amorphous SiO2 with 4.1 OH per nm², reaction [C4H9O3P]H* + MoF6 → [C4H9O3P]MoF5* + HF at a full inhibitor layer of butylphosphonic acid (bound by BuPO3H2 + OH* → PC4H10O3* + H2O; 3.4 per nm²), less one molecule per cell,, 1.45 nm² cell by HSE06-D3(BJ)//r2SCAN+rVV10 (remark: not checked against measurements; one patch of a glass that a learned potential made; the separated products may be too high; the slab has a lower form) => reaction energy from the separated reactants to the separated products 0.28 eV
interstitial H in amorphous In-Ga oxide (In:Ga = 1:5), 180-atom sample no. 4, Fermi level at the conduction band minimum, against ½H2 by hybrid DFT (HSE06) (remark: a learned potential made the glass; the activation energy is too high, to judge by measurements) => E_f + Em (lowest formation energy, long-range migration barrier), q = +1 0.91 eV
polar orthorhombic (Pca21) HfO2 with Si on 6.25% of the cation sites, Hf30Si2O64 SQS supercell, one configuration, matched to the polar phase's (111) plane at +1% biaxial strain, own lowest-energy orientation by DFT (r2SCAN) (remark: not checked against measurements) => energy difference from the polar Pca2_1 film, E − E_film(Pca2_1) 0.0 meV per formula unit
one added water molecule (whole or as two hydroxyls) in amorphous In-Zn oxide (In:Zn = 1:1), at a site beside a void where it rests at charge 0 as two hydroxyls, with O bonded to Zn at 1.99 Å, Zn at 2.10 Å, In at 2.30 Å, and O bonded to In at 2.15 Å, In at 2.23 Å by DD-PBE0 (remark: a learned potential made the glass; not checked against measurements, and a related check on crystals missed; one site in one model) => reaction energy for dissociation of the molecule into two hydroxyls -0.46 eV
SiMe2(NMe2)2 adsorbed on bare β-Mo2N(001), undissociated, 0.69 molecules/nm² by r2SCAN+rVV10 (remark: the surface is metastable, as it has a lower form) => length of the shortest adsorbate-to-surface N-Mo bond 2.38 Å, maximum adsorption-induced Si–N bond length change 0.085 Å, maximum adsorption-induced C–N bond length change 0.042 Å
OH-terminated anatase TiO2(001) (4.7 terminal OH nm⁻²), adsorbed product of the step O-H* + SiMe3(NMe2) → O-SiMe3* + HNMe2, coverage 0.78 × 10¹⁴ cm⁻² by r2SCAN on r2SCAN+rVV10 geometries (remark: the real surface's full reconstruction is left out; the product may have lower forms) => adsorbate-induced vacuum level shift relative to the adsorbate-free surface -0.25 eV
AlN (wurtzite), Mg content 12.5% and Si content 12.5% of cation sites, no applied stress, one SQS realization with cell contents Al36Mg6Si6N48 by DFT-LDA (remark: not checked against measurements) => a 3.098 Å, c-axis length 4.952 Å
gaseous AlBr2, name: aluminium dibromide by r2SCAN-D4//ωB97X-D3(BJ) (remark: not checked against measurements) => vertical ionization potential 8.59 eV, E(neutral) − E(anion) with both at the neutral equilibrium geometry 1.71 eV, EA_adiab 2.24 eV, vertical detachment energy of the anion 2.74 eV